DFT results

Task: estimate the DFT (r2SCAN) result for a substitutional Rh impurity at the Sn site (Rh_{Sn}) in alpha-SnS in Pnma (substitution level 1/16).
Answer: ΔE_sub 1.2 eV

Q: What does hybrid DFT (HSE06) give for a substitutional Se impurity at the Te site (Se_{Te}) (site 1 of 2) in rhombohedral InSbTe2 in R3m (substitution level 1/14) (remark: doubtful: it includes the strain energy of another functional's geometry)?
A: The ΔE_sub is -0.2 eV.

Task: estimate the DFT (r2SCAN) result for a substitutional Bi impurity at the Sn site (Bi_{Sn}) in tetragonal Cu2CoSnSe4 in I-42m (substitution level 1/4).
Answer: ΔE_sub 0.9 eV

Q: What does PET-OMat-S (machine-learned potential) give for a substitutional In impurity at the Sn site (In_{Sn}) in tetragonal Cd3SnSe4 in I-42m (substitution level 1/4)?
A: The ΔE_sub is -0.4 eV.